r2SCAN run on tetragonal ZrPt7Si2 [I4/mmm] finished: avg. Bader charge (Zr) = 1.98 e, avg. Bader charge (Pt) = -0.73 e, avg. Bader charge (Si) = 1.57 e